Simulation summary

HSEsol run on YGaAl2N4 [P3m1], -2% uniaxial strain along [0001] finished: calculated energy band gap = 3.15 eV
r2SCAN+rVV10 run on α-molybdenum ditelluride, +2.4% uniaxial strain along [1-100] finished: calculated energy band gap = 0.80 eV [expt.: unstrained MoTe2 (P63/mmc): band gap 1.0 eV (indirect, bulk)]